Calculated properties

| Crystal | Space group | Case | Functional | Cell volume per atom [Å³ per atom] |
|---|---|---|---|---|
| MgO2ZnZr6 | #225 | - | HSE06 | 17.6 |
| Ag2CsF3 | #71 | - | r2SCAN | 19.0 |
| H6PdSr | #166 | -1.5% [0001] uniaxial strain | WC | 9.7 |
| AlHfIrRu | #216 | +2% [111] uniaxial strain | HSE06 | 15.2 |